{"compound": "O9 Pb3 Sn1 Ti2", "space_group": "No. 6", "system": "uniaxial strain ε = +1.6% along [010]", "method": "PBE", "energy relative to the unstrained cell [meV/atom]": 1.260, "uniaxial stress, positive in tension [GPa]": 1.722}
{"compound": "CsCuCl3", "space_group": "C2221", "system": "+1% biaxial strain in the (001) plane, other dimensions held", "method": "SevenNet-0 (machine-learned potential)", "energy relative to the unstrained cell [meV/atom]": 0.507, "mean in-plane stress, positive in tension [GPa]": 0.272}
{"compound": "Al6 W1 Zr1", "space_group": "No. 12", "system": "biaxial ε∥ = -1%, (001) plane", "method": "SevenNet-l3i5 (machine-learned potential)", "energy relative to the unstrained cell [meV/atom]": 1.236, "mean in-plane stress, positive in tension [GPa]": -1.260}
{"compound": "rutile SnO2", "space_group": "P42/mnm", "system": "+1.2% biaxial strain in the (001) plane", "method": "PBEsol", "energy relative to the unstrained cell [meV/atom]": 2.726, "mean in-plane stress, positive in tension [GPa]": 3.278}
{"compound": "cubic ruthenium(VIII) oxide", "system": "biaxial ε∥ = -1.2%, (111) plane", "method": "PET-MAD-S 1.6+D3(BJ) (machine-learned potential)", "energy relative to the unstrained cell [meV/atom]": 0.369, "mean in-plane stress, positive in tension [GPa]": -0.299}
{"compound": "GaAl3N4", "space_group": "Cm", "system": "-1% biaxial strain in the (001) plane", "method": "PET-OMAD-S (machine-learned potential)", "energy relative to the unstrained cell [meV/atom]": 2.458, "mean in-plane stress, positive in tension [GPa]": -3.743}
{"compound": "Nb1 Ru4 Sc2 Si4 Ta1", "space_group": "No. 6", "system": "+1.12% shear, axes [001] and [100]", "method": "PET-MAD-S 1.6 (machine-learned potential)", "energy relative to the unstrained cell [meV/atom]": 0.498, "shear stress [GPa]": 0.920}
{"compound": "Sb2 Se2 Te1", "space_group": "No. 166", "system": "biaxial ε∥ = +3%, (0001) plane", "method": "PBE+D3(BJ)", "energy relative to the unstrained cell [meV/atom]": 11.88, "mean in-plane stress, positive in tension [GPa]": 2.214}